Computed values

hybrid DFT (HSE06) run on LiNbO3-type lithium tantalate, Br_{O} finished: Br–Li nearest-neighbour bond length for charge 0 = 2.27 Å, displacement of Br from the lattice site in charge state 0 = 0.38 Å